Simulation summary

Task: estimate the HSE06 result for an undercoordinated Si site (three C neighbors, one dangling bond) to which F has been added near the boundary between SiO$_{2}$ and the polar planes of 4H-SiC (model 3) (0.7 Å into the 4H-SiC from interface 1, the Si face, (0001), of 4H-SiC against SiO2) (remark: one site in one model; the site was built around H, so may be tight; a lower structure may be missing; not checked against measurements).
Answer: binding energy (positive if bound) relative to interstitial F 7.1 Å into the 4H-SiC (Fermi level at the VBM of 4H-SiC) 5.00 eV, binding energy (positive if bound) relative to interstitial F 7.1 Å into the 4H-SiC (Fermi level at mid-gap of 4H-SiC) 6.95 eV and binding energy (positive if bound) relative to interstitial F 7.1 Å into the 4H-SiC (Fermi level at the CBM of 4H-SiC) 5.08 eV